With r2SCAN meta-GGA, we obtain for Al2GeTi (131) in Cmcm a work function Φ of 4.1 eV.